The neutral vanadium vacancy (site 2 of 4) in Hf$_{3}$NbV$_{8}$ [#8] (36-atom simulation cell) was studied in r²SCAN+rVV10+SOC, where its density of states within about 0.4 eV of the Fermi level equals 1.425 states/eV per atom.
The neutral hafnium vacancy (next to 2 Hf, 5 Sc and 5 Zr) in Sc$_{3}$Hf$_{4}$Zr$_{4}$ [#2] (44-atom supercell, referenced to the pure elements) was studied in PBEsol, where its formation energy equals 1.94 eV.
Si substituting for Ga in In2GaP2As [I-4m2] (1 in 5) was studied in r2SCAN, where its lattice constant a equals 4.120 Å, its lattice constant c equals 17.45 Å, its mean distance from the doped site to its 4 nearest neighbours equals 2.320 Å and its change in volume per atom equals 0.088 %.
The neutral thallium vacancy (4-fold site) in Tl$_{2}$CO$_{3}$ [#12] (36-atom simulation cell) was studied in r2SCAN, where its net spin moment of the cell equals 1 μB and its largest spin moment on one atom equals 0.221 μB.
Within vdW-DF3-opt2, MoOICl$_{3}$ [#1] is found to have a volume of 24.7 Å³/atom.
An aluminum-on-tin substitution in Mg$_{7}$Sn [#139] (sublattice concentration 1/9) was studied in r2SCAN, where its substitution energy equals 0.55 eV.
Within HSE06, a bromine-on-tellurium substitution (site 3 of 3) in Mg$_{4}$Zn$_{4}$S$_{5}$Te$_{3}$ [#156] (sublattice concentration 1/9) is found to have a computed widest gap near the Fermi level of 0.770 eV and a computed gap between filled and empty levels of 0.000 eV.
Within HSE06, Ag$_{4}$Au$_{4}$Ga$_{2}$Sb [#12] is found to have a volume of 18.2 Å³/atom.
Within r²SCAN+SOC, Pt substituting for Ru in Zr2RuZn [P4/mmm] (1 in 8) is found to have a density of states within about 0.4 eV of the Fermi level of 0.559 states/eV per atom.
Within r2SCAN, a cadmium-on-magnesium substitution (next to 12 Mg) in Mg$_{7}$Sb [#225] (sublattice concentration 1/28) is found to have a density of states within about 0.4 eV of the Fermi level of 0.350 states/eV per atom.
Within MACE-MPA-0 (machine-learned potential), the neutral silver vacancy (next to 3 Ag and 5 Au) in Ba$_{2}$Au$_{5}$Ag$_{5}$ [#47] (24-atom supercell, referenced to the pure elements) is found to have a formation energy of 0.65 eV.
Within r2SCAN, the (100) surface of HgTl4S2 [P-1] (3.9 Å film) is found to have an electron affinity of 3.07 eV.
A (110) film of TiNbVIr (about 13 Å thick, with Co for the outermost Ir) was studied in r2SCAN, where its work function equals 4.32 eV.
Within PBEsol, W4Ta7Mo5 [P-43m] (remark: doubtful: two programs disagree under PBEsol) is found to have a refractive index at 589 nm of 2.837, an extinction coefficient at 589 nm of 2.976 and an extinction coefficient at 193 nm of 3.069.
SrMnF$_{6}$ [#166] was studied in LDA, where its largest spin moment on one atom equals 2.652 μB, its magnetocrystalline anisotropy (positive for an easy axis) equals -0.012 meV/atom, its magnetocrystalline anisotropy per volume (positive for an easy axis) equals -0.151 MJ/m³ and its orbital moment of the most magnetic element equals -0.013 μB.
a Ti$_{5}$Mn$_{4}$Cu(101) slab [#123] (11.6-Å-thick slab) was studied in SOGGA (remark: doubtful), where its net magnetic moment equals 0.38 μB/atom.